First-principles data

PET-OMat-S (machine-learned potential) predicts that ordered Mg<sub>0.5</sub>Cd<sub>0.5</sub>S in No. 156 (+4.5% uniaxial strain parallel to [11-20]) has a volume per atom of 24.9 Å^3/atom.
DFT (r2SCAN) predicts that CsCu3S2 in C2/m has a volume per atom of 19.6 Å^3/atom.
DFT-PBE gives ordered Hg<sub>0.5</sub>Zn<sub>0.5</sub>S<sub>0.875</sub>Se<sub>0.125</sub> in No. 156 a volume per atom of 23.8 Å^3/atom.
vdW-DF predicts that KLaHf<sub>2</sub>O<sub>6</sub> in No. 121 (-1.5% uniaxial strain parallel to [001]) has a volume per atom of 14.2 Å^3/atom.
SevenNet-l3i5 (machine-learned potential) gives RbAgBr<sub>2</sub> in No. 164 a volume per atom of 32.8 Å^3/atom.
MACE-MPA-0 (machine-learned potential) predicts that BiSbSe<sub>3</sub> in No. 62 has a volume per atom of 30.2 Å^3/atom.
DFT-PBEsol predicts that Al3P2As in P3m1 (+0.75% uniaxial strain along [0001]) has a volume per atom of 21.3 Å^3/atom.
DFT-PBEsol gives Sr<sub>2</sub>NbTiO<sub>6</sub> in No. 123 a volume per atom of 12.4 Å^3/atom.